Simulation summary

| Compound | System | Method | Remark | Result |
|---|---|---|---|---|
| CHNH₂* → CHNH* + H* on Mo(321) | - | harmonic transition-state theory on RPBE//rev-vdW-DF2 | - | log10 of the forward rate constant in s⁻¹ at 200 °C 3.9; log10 of the forward rate constant in s⁻¹ at 300 °C 5.5; log10 of the forward rate constant in s⁻¹ at 400 °C 6.6; log10 of the backward rate constant in site⁻¹ s⁻¹ at 300 °C and unit coverages -3.5 |
| ligand dissociation Co(CH₃CH(CH₃)NCHCHNC(CH₃)CH₃)* → Co* + CH₃CH(CH₃)NCHCHNC(CH₃)CH₃* on the mixed Al/Co-terminated (110) face of CoAl | - | harmonic transition-state theory on r²SCAN+rVV10//rev-vdW-DF2 | the same calculation in rev-vdW-DF2 missed its lab check on barriers; the energy of spin polarization is rev-vdW-DF2's; the saddle has no imaginary mode on a rigid slab; the program warned about an electronic state; may be too high, as its change with spin is borrowed; the slab's lower magnetic state isn't used | log10 of the forward rate constant in s⁻¹ at 200 °C -0.5; log10 of the forward rate constant in s⁻¹ at 300 °C 1.8; log10 of the forward rate constant in s⁻¹ at 400 °C 3.4 |
| formation of RhCl(CO)* and CO* from RhCl(CO)₂* on rhodium (111) precovered with NH at an areal density of 4.0 × 10¹⁴ cm⁻² | 1.01 nm² of surface per periodic cell | harmonic transition-state theory on RPBE//rev-vdW-DF2 | the barrier may be too high, as the path starts above the reactants' lowest state; the layer rearranges into a higher form than its reference, and a lower one may exist; the saddle is mainly another motion than the bond's breaking; may be too fast, as any rise to the separated fragments isn't counted | log10 of the forward rate constant in s⁻¹ at 200 °C 8.0; log10 of the forward rate constant in s⁻¹ at 300 °C 8.8; log10 of the forward rate constant in s⁻¹ at 400 °C 9.4; log10 of the reactive uptake coefficient at 300 °C, excluding site blocking by the layer 0.0 |
| scission of surface-bound CCHCHCC into surface-bound CHCC and CHC on Ru(101̄5) | - | harmonic transition-state theory on optB88-vdW//rev-vdW-DF2 | the same calculation in rev-vdW-DF2 missed its lab check on barriers | log10 of the forward rate constant in s⁻¹ at 200 °C 2.6; log10 of the forward rate constant in s⁻¹ at 300 °C 4.4; log10 of the forward rate constant in s⁻¹ at 400 °C 5.8; log10 of the backward rate constant in site⁻¹ s⁻¹ at 300 °C and unit coverages 2.8 |
| step MoF₆* + H* → MoF₅* + HF* on Mo₃Si(110) with Si termination | - | harmonic transition-state theory on r²SCAN+rVV10//rev-vdW-DF2 | the same calculation in rev-vdW-DF2 missed its lab check on barriers | log10 of the forward rate constant in s⁻¹ at 200 °C, per site at unit coverages -5.1; log10 of the forward rate constant in s⁻¹ at 300 °C, per site at unit coverages -1.9; log10 of the forward rate constant in s⁻¹ at 400 °C, per site at unit coverages 0.4; log10 of the backward rate constant in site⁻¹ s⁻¹ at 300 °C and unit coverages -1.5 |
| surface step cyclo[CH(SiI₂)CHCHCHCH]* → cyclo[CH(SiI)CHCHCHCH]* + I* on the Si-terminated C54-TiSi₂(111) surface | - | harmonic transition-state theory on r²SCAN+rVV10//rev-vdW-DF2 | the same calculation in rev-vdW-DF2 missed its lab check on barriers | log10 of the forward rate constant in s⁻¹ at 200 °C 11.5; log10 of the forward rate constant in s⁻¹ at 300 °C 11.7; log10 of the forward rate constant in s⁻¹ at 400 °C 11.8; log10 of the backward rate constant in site⁻¹ s⁻¹ at 300 °C and unit coverages 10.0 |
| scission of surface-bound CH₃N(CH₃)CCH into surface-bound N(CH₃)₂ and CHC on the Al/Ni termination of NiAl(110) | - | harmonic transition-state theory on RPBE//rev-vdW-DF2 | - | log10 of the forward rate constant in s⁻¹ at 200 °C 4.4; log10 of the forward rate constant in s⁻¹ at 300 °C 5.9; log10 of the forward rate constant in s⁻¹ at 400 °C 7.0; log10 of the backward rate constant in site⁻¹ s⁻¹ at 300 °C and unit coverages 11.0; reactive sticking coefficient at 300 °C (log10) -0.9 |
| CH₂N_ads → CH₂_ads + N_ads on aluminum-terminated RuAl(100) | - | harmonic transition-state theory on r²SCAN+rVV10//rev-vdW-DF2 | the same calculation in rev-vdW-DF2 missed its lab check on barriers | log10 of the forward rate constant in s⁻¹ at 200 °C -6.2; log10 of the forward rate constant in s⁻¹ at 300 °C -2.9; log10 of the forward rate constant in s⁻¹ at 400 °C -0.6; log10 of the backward rate constant in site⁻¹ s⁻¹ at 300 °C and unit coverages -0.7 |
| the reaction SiHCH2CHCH2* → SiCH2CHCH2* + H* on Co/Si-terminated CoSi2(110) | - | harmonic transition-state theory on rev-vdW-DF2 | this method missed its lab check on barriers; the surface itself rearranges; the saddle has no imaginary mode on a rigid slab | log10 of the forward rate constant in s⁻¹ at 200 °C 7.1; log10 of the forward rate constant in s⁻¹ at 300 °C 8.5; log10 of the forward rate constant in s⁻¹ at 400 °C 9.6 |
| scission of surface-bound W(CO)₆ into surface-bound W(CO)₅ and CO on W(110) | - | harmonic transition-state theory on r²SCAN+rVV10//rev-vdW-DF2 | the same calculation in rev-vdW-DF2 missed its lab check on barriers; the path may rise further; only an estimate, as no saddle converged | log10 of the forward rate constant in s⁻¹ at 200 °C 8.6; log10 of the forward rate constant in s⁻¹ at 300 °C 9.1; log10 of the forward rate constant in s⁻¹ at 400 °C 9.5; log10 of the backward rate constant in site⁻¹ s⁻¹ at 300 °C and unit coverages -47.3; reactive sticking coefficient at 300 °C (log10) -3.4 |
| reaction RuCl4* + Si* → RuCl3* + SiCl* on Ru/Si-terminated CsCl-type RuSi(110) | - | harmonic transition-state theory on RPBE//rev-vdW-DF2 | the barrier may be too low, as DFT didn't follow the whole path | log10 of the forward rate constant in s⁻¹ at 200 °C, per site at unit coverages 8.0; log10 of the forward rate constant in s⁻¹ at 300 °C, per site at unit coverages 8.8; log10 of the forward rate constant in s⁻¹ at 400 °C, per site at unit coverages 9.4; log10 of the backward rate constant in site⁻¹ s⁻¹ at 300 °C and unit coverages -2.7 |
| CH₃CH(CH₃)NC(CH₃)NC(CH₂)CH₂ + O → CH₃CH(CH₂)NC(CH₃)NC(CH₂)CH₂ + OH reaction with all species adsorbed on Cu(111) | - | harmonic transition-state theory on r²SCAN+rVV10//rev-vdW-DF2 | the same calculation in rev-vdW-DF2 missed its lab check on barriers | log10 of the forward rate constant in s⁻¹ at 200 °C, per site at unit coverages 1.1; log10 of the forward rate constant in s⁻¹ at 300 °C, per site at unit coverages 3.1; log10 of the forward rate constant in s⁻¹ at 400 °C, per site at unit coverages 4.5; log10 of the backward rate constant in site⁻¹ s⁻¹ at 300 °C and unit coverages 3.9 |
| AlH(N(CH₃)₃)* → AlH* + N(CH₃)₃* on the Ir(111) surface | - | harmonic transition-state theory on optB88-vdW//rev-vdW-DF2 | the same calculation in rev-vdW-DF2 missed its lab check on barriers; a bond is so stretched that an adsorbate may be little more than its pieces; the barrier may be far too high, as the path may not begin at the reactant's lowest pose | log10 of the forward rate constant in s⁻¹ at 200 °C 0.5; log10 of the forward rate constant in s⁻¹ at 300 °C 2.8; log10 of the forward rate constant in s⁻¹ at 400 °C 4.4 |
| the reaction star-C4* → CCC* + C* on Al-terminated Al3Ta(110) | star-C4: three bare carbon atoms around a fourth | harmonic transition-state theory on optB88-vdW//rev-vdW-DF2 | the same calculation in rev-vdW-DF2 missed its lab check on barriers | log10 of the forward rate constant in s⁻¹ at 200 °C 2.3; log10 of the forward rate constant in s⁻¹ at 300 °C 4.2; log10 of the forward rate constant in s⁻¹ at 400 °C 5.6; log10 of the backward rate constant in site⁻¹ s⁻¹ at 300 °C and unit coverages -0.6 |
| CHCHCCHCH* → CHCHC* + C₂H₂* over the Si-terminated (011) facet of PtSi (b < a < c) | - | harmonic transition-state theory on r²SCAN+rVV10//rev-vdW-DF2 | the same calculation in rev-vdW-DF2 missed its lab check on barriers | log10 of the forward rate constant in s⁻¹ at 200 °C -16.0; log10 of the forward rate constant in s⁻¹ at 300 °C -10.8; log10 of the forward rate constant in s⁻¹ at 400 °C -7.1 |
| SiH* ⟶ H* + Si* dissociation on the Si-terminated (111) facet of NiSi₂ | - | harmonic transition-state theory on r²SCAN+rVV10//rev-vdW-DF2 | the same calculation in rev-vdW-DF2 missed its lab check on barriers; no saddle, and the path may rise further | log10 of the forward rate constant in s⁻¹ at 200 °C 11.3; log10 of the forward rate constant in s⁻¹ at 300 °C 11.6; log10 of the forward rate constant in s⁻¹ at 400 °C 11.8; log10 of the backward rate constant in site⁻¹ s⁻¹ at 300 °C and unit coverages 9.2 |
| reaction C2* → 2 C* on Si-terminated ZrSi2(021) (axes c < a < b) | - | harmonic transition-state theory on RPBE//rev-vdW-DF2 | a much lower path may exist | log10 of the forward rate constant in s⁻¹ at 200 °C -8.0; log10 of the forward rate constant in s⁻¹ at 300 °C -4.3; log10 of the forward rate constant in s⁻¹ at 400 °C -1.8; log10 of the backward rate constant in site⁻¹ s⁻¹ at 300 °C and unit coverages -9.4 |
| the reaction Si3H8* + Cl* → SiH3SiH2SiH2* + HCl* on Si-terminated TaSi2(10-12) | - | harmonic transition-state theory on RPBE//rev-vdW-DF2 | only an estimate, as no saddle converged | log10 of the forward rate constant in s⁻¹ at 200 °C, per site at unit coverages 4.3; log10 of the forward rate constant in s⁻¹ at 300 °C, per site at unit coverages 5.6; log10 of the forward rate constant in s⁻¹ at 400 °C, per site at unit coverages 6.5; log10 of the backward rate constant in site⁻¹ s⁻¹ at 300 °C and unit coverages 8.6 |
| SiF₂I_ads → SiF₂_ads + I_ads on silicon-terminated tetragonal MoSi₂(112) | - | harmonic transition-state theory on optB88-vdW//rev-vdW-DF2 | the same calculation in rev-vdW-DF2 missed its lab check on barriers; further bonds break past the saddle | log10 of the forward rate constant in s⁻¹ at 200 °C 5.2; log10 of the forward rate constant in s⁻¹ at 300 °C 6.5; log10 of the forward rate constant in s⁻¹ at 400 °C 7.3; log10 of the backward rate constant in site⁻¹ s⁻¹ at 300 °C and unit coverages 4.4 |
| decomposition of adsorbed Al(CH₃CH(CH₃)O)Cl₂ to surface-bound Al(CH₃CH(CH₃)O)Cl and one Cl adatom on the Al-terminated (110) surface of Al₃Ti | - | harmonic transition-state theory on r²SCAN+rVV10//rev-vdW-DF2 | the same calculation in rev-vdW-DF2 missed its lab check on barriers | log10 of the forward rate constant in s⁻¹ at 200 °C 9.4; log10 of the forward rate constant in s⁻¹ at 300 °C 10.0; log10 of the forward rate constant in s⁻¹ at 400 °C 10.4; log10 of the backward rate constant in site⁻¹ s⁻¹ at 300 °C and unit coverages 12.5; reactive sticking coefficient at 300 °C (log10) 0.0 |
| formation of Mo(NH₂)Br* and HBr* from Mo(NH₂)Br₂* and H* on the (001) facet of β-Mo₂N terminated by both molybdenum and nitrogen | - | harmonic transition-state theory on RPBE//rev-vdW-DF2 | close to its periodic image, so may depend on the cell's size; no saddle, and the path may rise further | log10 of the forward rate constant in s⁻¹ at 200 °C, per site at unit coverages -9.2; log10 of the forward rate constant in s⁻¹ at 300 °C, per site at unit coverages -5.2; log10 of the forward rate constant in s⁻¹ at 400 °C, per site at unit coverages -2.4 |
| the reaction CHOH* → COH* + H* on Si-terminated NbSi2(10-12) | - | harmonic transition-state theory on optB88-vdW//rev-vdW-DF2 | the same calculation in rev-vdW-DF2 missed its lab check on barriers; the surface itself rearranges | log10 of the forward rate constant in s⁻¹ at 200 °C 6.2; log10 of the forward rate constant in s⁻¹ at 300 °C 7.5; log10 of the forward rate constant in s⁻¹ at 400 °C 8.5 |
| reaction Ti(CH3NCH2)(N(CH3)2)2(Cp)* → Ti(N(CH3)2)2(Cp)* + CH3NCH2* on N/Ti-terminated TiN(100) | - | harmonic transition-state theory on rev-vdW-DF2 | this method missed its lab check on barriers | log10 of the forward rate constant in s⁻¹ at 200 °C -3.0; log10 of the forward rate constant in s⁻¹ at 300 °C 0.0; log10 of the forward rate constant in s⁻¹ at 400 °C 2.0; log10 of the backward rate constant in site⁻¹ s⁻¹ at 300 °C and unit coverages -2.6 |
| reaction AlBr* → Al* + Br* on Al-terminated γ-TiAl(110) | - | harmonic transition-state theory on optB88-vdW//rev-vdW-DF2 | the same calculation in rev-vdW-DF2 missed its lab check on barriers | log10 of the forward rate constant in s⁻¹ at 200 °C 3.3; log10 of the forward rate constant in s⁻¹ at 300 °C 4.9; log10 of the forward rate constant in s⁻¹ at 400 °C 6.0; log10 of the backward rate constant in site⁻¹ s⁻¹ at 300 °C and unit coverages 11.5; reactive sticking coefficient at 300 °C (log10) 0.0 |
| SiHCl(ads) → SiH(ads) + Cl(ads) on Si-terminated RhSi(011) (MnP type, axes b < a < c) | - | harmonic transition-state theory on RPBE//rev-vdW-DF2 | - | log10 of the forward rate constant in s⁻¹ at 200 °C 9.2; log10 of the forward rate constant in s⁻¹ at 300 °C 9.8; log10 of the forward rate constant in s⁻¹ at 400 °C 10.2; log10 of the backward rate constant in site⁻¹ s⁻¹ at 300 °C and unit coverages 7.8 |
| the reaction CH2CCH* → CHCCH* + H* on Si-terminated IrSi(011) (axes b < a < c) | - | harmonic transition-state theory on optB88-vdW//rev-vdW-DF2 | the same calculation in rev-vdW-DF2 missed its lab check on barriers | log10 of the forward rate constant in s⁻¹ at 200 °C 2.7; log10 of the forward rate constant in s⁻¹ at 300 °C 4.6; log10 of the forward rate constant in s⁻¹ at 400 °C 5.9; log10 of the backward rate constant in site⁻¹ s⁻¹ at 300 °C and unit coverages 5.8 |